First-principles data

trigonal ZnHfF6 (P312, No. 149) by DFT (r2SCAN) → low-frequency dielectric constant 7
monoclinic calcium magnesium pyrophosphate (CaMgP2O7) (C2, No. 5) by DFT (r2SCAN) → low-frequency dielectric constant 8